When the (10-11) surface of Ca4ZnSn2 (R-3m) (ending in Ca over Sn, Ca and Zn) is calculated with r2SCAN, the outer atoms move out from slab middle (Ca) is -0.06 Å. When a (111) slab of EuPdH3 (Pm-3m) (half a plane of Pd termination above EuH3) is calculated with r2SCAN, the outer atoms move out from slab middle (Pd) is -0.61 Å. We ran r²SCAN+rVV10 on a (20-3) slab of Bi2InS4Cl (C2/m) (S termination above half a plane of Cl, S and Bi) and found that its outer atoms move out from slab middle (S) is 0.06 Å. We ran r2SCAN on a (10-11) slab of NiAs-type PtSb (half a plane of Pt termination above Sb) and found that its outer atoms move out from slab middle (Pt) is -1.55 Å. When the (001) surface of La5Ir2 (C2/c) (ending in LaIr over La) is calculated with r2SCAN, the outer atoms move out from slab middle (La) is -0.07 Å and the outer atoms move out from slab middle (Ir) is -0.40 Å. We ran r2SCAN on a (112) slab of Ba2Mn3As2O2 (I4/mmm) (half a plane of Mn termination above Ba) and found that its outer atoms move out from slab middle (Mn) is -0.29 Å. When the (011) surface of CaAg2 (Imma) (ending in CaAg over Ag) is calculated with r2SCAN, the outer atoms move out from slab middle (Ag) is -0.14 Å and the outer atoms move out from slab middle (Ca) is -0.09 Å. We ran r2SCAN on a (010) slab of IrTe2 (C2/m) (IrTe2 termination above IrTe2) and found that its outer atoms move out from slab middle (Te) is 0.06 Å and its outer atoms move out from slab middle (Ir) is -0.35 Å. We ran r²SCAN+rVV10 on a (001) slab of C9H11Cu2N15 (P-1) (HN termination above N) and found that its outer atoms move out from slab middle (H) is -0.07 Å and its outer atoms move out from slab middle (N) is -0.28 Å. When a (001) slab of alpha-NaAlH4 (2 H termination above NaAl) is calculated with r2SCAN, the outer atoms move out from slab middle (H) is 0.04 Å. We ran r2SCAN on the (103) surface of SrPd2Al5 (Immm) (ending in Pd over 2 Al) and found that its outer atoms move out from slab middle (Pd) is -0.17 Å. When the (100) surface of ScNi2In (Fm-3m) (ending in half a plane of Ni over ScIn) is calculated with r2SCAN, the outer atoms move out from slab middle (Ni) is -0.29 Å. When a (001) slab of NbRh (Pmma) (Rh termination above Nb) is calculated with r2SCAN, the outer atoms move out from slab middle (Rh) is -0.08 Å. When a (010) slab of 6H-SrIrO3 (C2/c) (half a plane of SrIrO termination above 2 O) is calculated with r2SCAN, the outer atoms move out from slab middle (O) is 0.02 Å, the outer atoms move out from slab middle (Ir) is -0.64 Å and the outer atoms move out from slab middle (Sr) is -0.20 Å. When a (111) slab of PbSe (Cmcm) (PbSe termination above PbSe) is calculated with r²SCAN+rVV10, the outer atoms move out from slab middle (Se) is -0.01 Å and the outer atoms move out from slab middle (Pb) is -0.15 Å. We ran r2SCAN on a (100) slab of cubic FeS2 (S termination above Fe) and found that its outer atoms move out from slab middle (S) is -0.02 Å. We ran r2SCAN on a (221) slab of BiMg2O2(PO4) (Cmcm) (O termination above O) and found that its outer atoms move out from slab middle (O) is -0.45 Å. We ran r2SCAN on a (010) slab of SrIn (Fdd2) (Sr termination above Sr and 2 In) and found that its outer atoms move out from slab middle (Sr) is 0.00 Å. We ran r2SCAN on a (100) slab of fluorite-type AuGa2 (half a plane of Au termination above 2 Ga) and found that its outer atoms move out from slab middle (Au) is -0.71 Å. When a (010) slab of C3H12NNaO8P2 (P-1) (O termination above H) is calculated with r²SCAN+rVV10, the outer atoms move out from slab middle (O) is -0.01 Å. When a (0001) slab of Sc2C (P-3m1) (Sc termination above C) is calculated with r2SCAN, the outer atoms move out from slab middle (Sc) is -0.14 Å. When a (100) slab of Aurivillius-phase SrBi2Ta2O9 (Cmc21) (half a plane of O termination above Bi) is calculated with r2SCAN, the outer atoms move out from slab middle (O) is 0.01 Å. When a (101) slab of SrIrIn4 (Pmma) (half a plane of In termination above Sr) is calculated with r2SCAN, the outer atoms move out from slab middle (In) is 0.06 Å. When a (010) slab of Bi3NbO7 (P-1) (Bi termination above Bi and O) is calculated with r2SCAN, the outer atoms move out from slab middle (Bi) is -0.78 Å. When a (110) slab of MgFeAlO4 (P4122) (half a plane of Mg termination above FeAlO3) is calculated with r²SCAN+U, the outer atoms move out from slab middle (Mg) is -0.79 Å. We ran r2SCAN on a (100) slab of CaPtAl (Pnma) (Ca termination above Al) and found that its outer atoms move out from slab middle (Ca) is -0.07 Å. When a (-111) slab of C18H20N4NiO6 (P-1) (2 H termination above 2 H and HO) is calculated with r²SCAN+rVV10, the outer atoms move out from slab middle (H) is 0.03 Å. We ran r2SCAN on the (001) surface of BaIr2P2 (I4/mmm) (ending in half a plane of Ba over P) and found that its outer atoms move out from slab middle (Ba) is -0.38 Å. We ran r2SCAN on a (001) slab of Ta5B2P (I4/mcm) (half a plane of P termination above 2 Ta) and found that its outer atoms move out from slab middle (P) is -0.20 Å. We ran r2SCAN on a (001) slab of Sr3Sc2O6 (I4/mmm) (O termination above Sr) and found that its outer atoms move out from slab middle (O) is -0.03 Å. We ran r2SCAN on a (010) slab of Sr2Bi2O2Se3 (C2/m) (Se (out of Sr2Bi2O2Se3) termination above Sr2Bi2O2Se2 (out of Sr2Bi2O2Se3) and Sr2Bi2O2Se3) and found that its outer atoms move out from slab middle (Se) is -0.27 Å. When the (101) surface of CoPd2Se2 (Ibam) (ending in Pd over Se) is calculated with r2SCAN, the outer atoms move out from slab middle (Pd) is -0.91 Å.